Within r2SCAN on r2SCAN+rVV10 geometries, a Ga atom (bonded to 3 C, and to N of the surface) of intact adsorbed GaMe3 on pristine TiN(100) (coverage = 0.86/nm2) is found to have a Bader charge of Ga (ground state) of 1.28 e.

a free-standing (101) slab of polar orthorhombic (Pca21) ZrO2 with 8 cation layers (37 Å² surface cell with NH occupying 3 of the O sites on each side, polar along [001], faces identified by polarization as cut) was studied in HSE06 on r2SCAN+rVV10 geometries (remark: not checked against measurements), where its energy of the crystal that it was cut from relative to the bulk monoclinic (P21/c) phase equals 62.7 meV per cation.

Within HSE06 on r2SCAN geometries, an O atom (neighbours Ga at 1.88 Å (which has 3 O), Ga at 2.03 Å (5 O), Zn at 2.18 Å (3 O), In at 2.23 Å (5 O); 2.46 Å from the defect) at an O vacancy holding one H (charge -1; as H on metal; the missing O was bonded to 2 Ga and 1 Zn; nearest metals Ga at 1.7 Å, Ga at 1.9 Å, Zn at 2.4 Å, Ga at 2.6 Å and Ga at 3.7 Å) in amorphous In-Ga-Zn-O (In:Ga:Zn = 2:1:1) (remark: such values missed their lab check; a learned potential made the glass; the structure isn't a minimum in HSE06; metals trap two of the electrons, and in HSE06 such forms are almost never as stable as charge +1) is found to have a quadrupole coupling C_Q of ¹⁷O of -2.95 MHz and a field-gradient asymmetry η of 0.88.

Within GGA-PBEsol, an adsorbed silver cluster of 2 atoms on clean TaC(100) (most stable configuration found, no reaction with the surface) (remark: the same calculation in r2SCAN+rVV10 missed its lab check) is found to have a binding energy per atom against isolated adatoms (positive if bound) of 0.27 eV, an energy to detach one atom as an isolated adatom of 0.54 eV, an energy per atom relative to the bulk metal of 1.00 eV and a binding energy per atom against free atoms (positive if bound) of 2.09 eV.

O-deficient site (V_O) with added N close to the a-Al2O3/a-In3GaZn2O8 interface (d_int = 6.7 Å (in a-In3GaZn2O8, from interface #2)) was studied in r²SCAN (remark: one site in one model; not checked against measurements), where its binding energy (positive if bound) relative to a free N atom (charge 0 before and after) equals 3.03 eV.

Within r2SCAN+rVV10, the reaction Si-O + NH3 → Si-NH2 + H-O of one molecule with one Si-O bond in organosilicate glass (SiCOH) with one methyl group to three Si (modelled as Si30C10O55H30) (at one 1.6 Å bond picked as typical, with the attacked Si bonded to 4 O, and the leaving O to 2 Si at an angle of 153° to the bond) (remark: barely checked against measurements; the glass is a bond-switching model; probably about 0.2 eV too low, to judge by coupled cluster on molecules) is found to have a transition-state energy (relative to the free gas and the empty glass) of 1.74 eV and an activation barrier (from the molecule's lowest state beside the bond) of 0.55 eV.

gaseous Re(OH)3⁻ (quartet, anion of: trihydroxorhenium) was studied in B2GP-PLYP-D3(BJ)//ωB97X-D3(BJ), where its electronic energy of the doublet relative to the quartet equals 0.07 eV.

(dimethylamino)trimethylsilane adsorbed on amorphous HfO2 surface with 6.7 F atoms per nm² (surface cell area 1.19 nm²) was studied in transition-state theory on HSE06-D3(BJ)//r2SCAN+rVV10 (remark: not checked against measurements; one patch of a glass that a learned potential made; the slab has a lower form), where its Arrhenius activation energy of molecular desorption (250 °C) equals 1.52 eV, its log10 of the rate constant of molecular desorption in s⁻¹ (150 °C) equals 1.2, its log10 of the rate constant of molecular desorption in s⁻¹ (250 °C) equals 4.7, its log10 of the rate constant of molecular desorption in s⁻¹ (350 °C) equals 7.1 and its log10 of the rate constant of molecular desorption in s⁻¹ (450 °C) equals 8.7.

wurtzite-type AlN with magnesium substituted on 16.7% and hafnium on 16.7% of the cation sites ((0001) film, +3% biaxial strain, one Al32Mg8Hf8N48 SQS) was studied in r2SCAN+rVV10, where its volume per cation site equals 23.30 Å³, its c/a ratio equals 1.454, its mean internal parameter u equals 0.4075 and its mean in-plane stress (positive if tensile) equals 8.2 GPa.

Within PBEsol on r2SCAN geometries, an added K atom in a-Si2N2O (total charge +1, EF halfway between the band edges, sample mean over cells with the metal at each cell's lowest-energy site) (remark: not checked against measurements; a learned potential made the glass; the guest binds to a flaw of the glass in some cells; the glass settled further in some cells) is found to have a solution energy (against bulk K) of -1.36 eV and a solution energy (against a free K atom) of -2.29 eV.

Within rev-vdW-DF2, an adatom of oxygen on the NbSi2(10-12) surface terminated by silicon atoms (weakest-bound of 5 O_ads per cell (4.9 nm⁻²), lowest-energy site, the rest coadsorbed) is found to have a height of O above the clean surface's top atoms of 0.81 Å, a distance from O to the nearest Si of 1.67 Å, a distance from O to the nearest other O of the layer of 2.64 Å and a Bader charge of O of -1.58 e.

Within transition-state theory on ωB97M-V//r2SCAN+rVV10, the reaction O-H* + Ru(acac)2(CO)2 → O-Ru(acac)(CO)2* + Hacac (Ru(acac)2(CO)2 = bis(acetylacetonato)dicarbonylruthenium) at a full inhibitor layer of (dimethylamino)trimethylsilane (bound by SiMe3(NMe2) + H* → SiC3H9* + C2H7N; 2.8 per nm²), less one molecule per cell, on a-SiO2 slab with 4.1 surface OH per nm² (surface cell area 1.45 nm², p = 10 Pa) (remark: not checked against measurements; one patch of a glass that a learned potential made; the slab has a lower form; with estimated vibrations) is found to have a Arrhenius activation energy of desorption of the gaseous product (250 °C) of 0.93 eV and a log10 of the rate constant of desorption of the gaseous product in s⁻¹ (250 °C) of 9.9.

Within RPBE on rescaled r2SCAN geometries, an excess chlorine atom in a-Ru50Ta50 (in one cell, at the highest saddle of the easiest endless path, with nearby atoms Ta 2.32, Ta 2.33, Ru 2.48, Ta 2.48, Ru 2.59, Ta 2.71 Å away, without zero-point energy) (remark: not checked against measurements; for H in metallic glasses such barriers are mostly above the measured ones; a learned potential made the glass) is found to have an activation energy of permeation (per atom, from Cl2 gas) of 3.29 eV and an activation energy of diffusion of 2.07 eV.

Within DD-PBE0 on HSE06 geometries, the B_{Si}-V_{Si} complex in zinc-blende GeSi (F-43m) (an ordered alloy, charge -1, spin 1, about Cs symmetry, nucleus: Si with 4 Ge at 2.40 to 2.41 Å, 9.67 Å from the atom with the most spin, mean of 2 alike) is found to have a net spin on the atom (in its Voronoi cell) of 0.019 electrons.

Within ωB97M(2)//PBE0-D3(BJ), the gas-phase reaction SiMe2(OMe)2 → SiHMe2(OMe) + HCHO (remark: not checked against measurements) is found to have an activation enthalpy at 298 K (one step) of 302.8 kJ/mol.

TS1 for Si–N cleavage by HF in the SiCN cluster model Si(NH2)3-NHCH3 in aqueous solution (3 further explicit waters, etchant at 1 mol/L, associative path; at this point: Si-F forms) was studied in ωB97M-V/SMD//B3LYP-D4, where its Si-N Wiberg bond order (bond to the leaving group) equals 0.49, its intrinsic atomic orbital charge on the central Si equals 1.74 e, its intrinsic atomic orbital charge on the leaving N equals -0.62 e and its Si-F Wiberg bond order (forming bond) equals 0.17.

Within r2SCAN-D4//ωB97X-D3(BJ), the gas-phase dissociative ionization e⁻ + AlCl(OtBu) → AlCl⁺ + OtBu + 2 e⁻ (remark: not checked against measurements) is found to have a thermochemical threshold energy at 0 K of 12.02 eV.

Substitutional Si on the Ti sublattice paired with a single Ti vacancy in Si3Ti5 (P63/mcm) was studied in PBEsol + transition-state theory with r2SCAN vibrations (remark: the same calculation in r2SCAN missed its lab check on diffusion in compounds; a lower path may exist), where its log10 of the defect's own diffusion coefficient in cm²/s at 300 °C (in the basal plane) equals -26.3.

gaseous Ir(PF3)3 (name: tris(trifluorophosphine)iridium) was studied in ωB97M-V without VV10//ωB97X-D3(BJ) (remark: not checked against measurements), where its mean static electronic polarizability equals 16.7 Å³.

gaseous SnOI (name: iodooxotin) was studied in PBE0-D3(BJ)//ωB97X-D3(BJ) (remark: not checked against measurements; probably a little low, as the bonds to iodine come out too short), where its vertical electron affinity equals 2.68 eV and its anion vertical detachment energy equals 3.35 eV.

The reaction [C6H6N]* + Hf(NMe2)4 → NMe2* + [C6H6N]Hf(NMe2)3 (Hf(NMe2)4 = tetrakis(dimethylamido)hafnium) at a full inhibitor layer of aniline (bound by aniline + OH* → C6H6N* + H2O; 4.2 per nm²), less one molecule per cell, on Cu2O(100) with 5.6 bridging OH per 100 Å² (model for the native oxide on copper) (surface cell area 1.43 nm²) was studied in r2SCAN+rVV10 (remark: not checked against measurements; the separated products may be too high), where its reaction energy (from the separated reactants to the separated products) equals 1.20 eV.

Within ωB97M(2)//PBE0-D3(BJ), the gas-phase reaction Se(OtBu)2 + H2O → Se(OH)(OtBu) + tBuOH (remark: not checked against measurements) is found to have a reaction enthalpy at 298 K of 17.5 kJ/mol.

Within HSE06 on r2SCAN geometries, nitrogen-doped 3C-SiC (F-43m) with [N_C] = 7.6×10²⁰ cm⁻³ (1.56% of that sublattice) (neutral dopants arranged periodically, fixed undoped r2SCAN cell, without spin-orbit interaction) (remark: this method missed its lab check) is found to have a Fermi level above the valence band edge of 2.612 eV, an optical effective mass of the electrons of 0.332 m_e and a unscreened plasma energy of 1.77 eV.

RuO4 adsorbed on a full inhibitor layer of isopropanol (bound by iPrOH → C3H7O* + ½ H2; 3.8 per nm²) on clean Ru(0001) surface (surface cell area 1.57 nm², p = 10 Pa) was studied in transition-state theory on rev-vdW-DF2//r2SCAN+rVV10 (remark: not checked against measurements; the inhibitors move aside, over an unknown barrier; with estimated vibrations), where its log10 of the equilibrium fractional coverage by the intact molecule, ignoring reactions (250 °C) equals 0.0.

The ligand transfer F* + Al(CH3)3 → CH3* + AlF(CH3)2, which hands CH3 to the added Hf atom (originally bonded to 6 F) on HfF4(100) with a single HfF4 unit added (1.52 nm² supercell) was studied in r2SCAN+rVV10, where its Bader charge of the reacting Hf atom at the transition state equals 2.75 e, its Bader charge of the reacting F atom at the transition state equals -0.76 e, its Bader charge of the reacting Al atom at the transition state equals 2.40 e and its Bader charge of the reacting C atom at the transition state equals -0.52 e.

Within r²SCAN, an O atom (bonded to 1 In and 3 Zn; 3.62 Å from the defect) at interstitial H (charge +1; as a hydroxyl; nearest metals Zn at 2.5 Å, Zn at 2.5 Å, Zn at 2.6 Å, Zn at 2.7 Å and Zn at 2.8 Å) in amorphous ternary oxide containing indium and zinc in a mole ratio of 1 to 5 (remark: not checked against measurements; a learned potential made the glass; includes a lasting rearrangement of the glass; without the cell's charged background, about 0.2 eV higher per unit of positive charge; with the core hole its sign may differ) is found to have an initial-state O 1s binding-energy shift (relative to its element's mean in the defect-free film) of -0.11 eV and an initial-state O 1s binding-energy shift (relative to the same atom without the defect) of 0.05 eV.

Ru at the Σ5 (001) twist grain boundary in bcc Mo (0.99 nm² per solute atom) was studied in r²SCAN (remark: not checked against measurements), where its free-surface segregation energy from a substitutional site in bulk Mo (negative if bound) (solute left where the cleavage finds it) equals -0.78 eV.

Within PBEsol ΔSCF on r2SCAN geometries, N_{i} in GaN (charge -1, atom: N with 1 N at 1.45 Å and 3 Ga at 1.84 to 2.27 Å, part of the defect) (remark: such values missed their lab check) is found to have a core-level N 1s binding-energy shift (relative to the perfect crystal) of -0.87 eV.

Within r2SCAN ΔSCF on HSE06 geometries, the mean line of the regular O atoms inside the amorphous SiO2 in a stack of SiO2/Si(001) (model 4) (remark: one small model of the interface) is found to have a core-level O 1s binding energy (from the valence band maximum of Si, calibrated to one measured line) of 532.61 eV.

One HF molecule in amorphous SiO2 with one OH group per six Si atoms (Si36O75H6 model) (one amorphous cell, at its Si9O9 ring bottleneck, nearest atom 2.63 Å from the center in the gas-free matrix, minimum penetrant–matrix distance H–O 1.72 Å) was studied in rev-vdW-DF2 on r2SCAN+rVV10 geometries (remark: not checked against measurements; the glass is a bond-switching model; a lower path may be missing), where its barrier to permeation (highest point of the easiest path through the glass, relative to the free gas) equals -0.23 eV and its barrier to diffusion (highest point of the easiest path through the glass, relative to the lowest site) equals 0.41 eV.

The etch step (*Si)SiF3 + F(g) → *Si• + SiF4(g) (F• breaking the last Si-Si back bond; once the site has reacted with 2 HF) on Si(110) covered by 1 ML H (one per top Si atom) (1.25 nm² supercell) was studied in RPBE//r2SCAN+rVV10 (remark: not checked against measurements), where its reaction energy (from the separated reactants to the separated products) equals -6.06 eV, its reaction energy (from the separated reactants to the adsorbed products, before desorption) equals -5.88 eV and its desorption energy of the gaseous product equals -0.18 eV.

Er on C's site in 4H-SiC (P63mc) (4H polytype, quasi-cubic (k) C site, charge +2, 1 unpaired electron, Er relaxed off the site) was studied in r²SCAN, where its distance from Er to Si (the nearest Si among the neighbors of Er and of its starting site) equals 2.35 Å, its stretching force constant between Er and Si (the nearest Si among the neighbors of Er and of its starting site) equals 15.5 eV/Å², its distance from Er to Si (the 2nd nearest Si among the neighbors of Er and of its starting site) equals 2.36 Å, its stretching force constant between Er and Si (the 2nd nearest Si among the neighbors of Er and of its starting site) equals 18.5 eV/Å², its distance from Er to C (the 2 nearest C among the neighbors of Er and of its starting site) equals 2.45 Å and its stretching force constant between Er and C (the 2 nearest C among the neighbors of Er and of its starting site) equals 5.1 eV/Å².